CsNaPtBi₂ (Cmcm) / r2SCAN shifted to the HSE06 gap with spin–orbit coupling / refractive index along the a axis at 589 nm 2.94 / index of refraction along b at a wavelength of 589 nm 3.43 / refractive index at 589 nm for light polarized along c 3.13
Ag₂PdF₈ (C2/m) / r2SCAN shifted to the HSE06 gap / index of refraction at 589 nm for light polarized 46° from the c-axis 2.34 / refractive index at 589 nm nearly normal to the ac plane 2.41 / refractive index at 589 nm for light polarized at 39° to a 2.58
orthorhombic potassium sulfocyanide / r2SCAN shifted to the HSE06 gap / refractive index along the a axis at 589 nm 1.89 / index of refraction along b at a wavelength of 589 nm 1.94 / refractive index at 589 nm for light polarized along c 1.58 [observed: refractive index 1.66 (at 589 nm)]
ZnCrSiO₅ (P-1) / r2SCAN+U shifted to the HSE06 gap / real part of the refractive index at 589 nm with the electric field 37° off the b axis 2.12 / refractive index at 589 nm for light polarized at 52° to a 2.31 / refractive index at 589 nm for light polarized along c 3.02
MgRuNbO6 (P42nm) / r2SCAN shifted to the HSE06 gap / n_o(589 nm) 2.85 / refractive index at 589 nm for light polarized along c 2.91
RaZn₂Si₂O₇ (Cmcm) / r2SCAN shifted to the HSE06 gap / refractive index along the a axis at 589 nm 1.68 / index of refraction along b at a wavelength of 589 nm 1.68 / refractive index at 589 nm for light polarized along c 1.71
Rb₂Li₂CeTe₄ (C2/m) / r2SCAN+rVV10 shifted to the HSE06 gap / index of refraction along b at a wavelength of 589 nm 3.01 / refractive index at 589 nm for light polarized along c 2.90 / refractive index at 589 nm normal to the bc plane 3.55
BiRuSe (P21/c) / r2SCAN shifted to the HSE06 gap / index of refraction at 589 nm almost perpendicular to the ab-plane 4.82 / index of refraction along b at a wavelength of 589 nm 4.74 / refractive index at 589 nm for light polarized at 9° to a 5.58
KCuBr₂ (Cmcm) / r2SCAN+rVV10 shifted to the HSE06 gap / refractive index along the a axis at 589 nm 1.93 / index of refraction along b at a wavelength of 589 nm 1.90 / refractive index at 589 nm for light polarized along c 1.90
Na4Cu(P3O9)2·4H2O (P-1) / r2SCAN shifted to the HSE06 gap / real part of the refractive index at 589 nm with the electric field 52° off the b axis 1.49 / real part of the refractive index at 589 nm with the electric field 41° off the b axis 1.50 / index of refraction at 589 nm for light polarized 28° from the c-axis 1.52
MgPdPt₂O₆ (Cmmm) / r2SCAN shifted to the HSE06 gap / refractive index along the a axis at 589 nm 2.83 / index of refraction along b at a wavelength of 589 nm 2.87 / refractive index at 589 nm for light polarized along c 3.12
Lu₂SiAt₂ (R-3m) / r2SCAN+rVV10 shifted to the HSE06 gap / n_o(589 nm) 2.98 / refractive index at 589 nm for light polarized along c 3.37
Tl₃Bi₂PuS₆ (C2/m) / r2SCAN+rVV10 shifted to the HSE06 gap / index of refraction at 589 nm for light polarized 35° from the c-axis 3.35 / refractive index at 589 nm for light polarized at 18° to a 3.35 / index of refraction along b at a wavelength of 589 nm 3.36
Rb2Ni3S4 (P63/mmc) / r2SCAN shifted to the HSE06 gap / n_o(589 nm) 2.60 / refractive index at 589 nm for light polarized along c 2.45
antiferroelectric NaCN (Pmmn) / r2SCAN shifted to the HSE06 gap / refractive index along the a axis at 589 nm 1.45 / index of refraction along b at a wavelength of 589 nm 1.48 / refractive index at 589 nm for light polarized along c 1.70 [observed: NaCN (B1, Fm-3m): refractive index 1.452 (at 589 nm); NaCN (Fm-3m): refractive index 1.45 (at 590 nm)]
C₂₀H₂₀CdN₂O₈ (P-1) / r2SCAN+rVV10 shifted to the HSE06 gap / real part of the refractive index at 589 nm with the electric field 32° off the b axis 1.65 / refractive index at 589 nm for light polarized at 14° to a 1.84 / index of refraction at 589 nm for light polarized 44° from the c-axis 1.94